DFT results

According to DFT (LDA), WMo in Cmmm (-1% biaxial strain in the (001) plane) has an atomic volume of 15.2 A^3/atom. At the DFT (PBE) level, cubic BaTiO3 in Pm-3m (-0.8% uniaxial strain along [110]) shows a strain energy of 0.761 meV per atom and a σ_uniaxial (tensile > 0) of -2.232 GPa. According to DFT (PBE), antifluorite magnesium stannide in Fm-3m (sheared by +1.5% between the [001] and [110] axes) has a softest optical mode frequency at q = 0 (negative if unstable) of 179.9 cm-1. According to SevenNet-0 (machine-learned potential), ferroelectric LN has a relative total energy (R-3c phase taken as zero) of -31.74 meV per atom.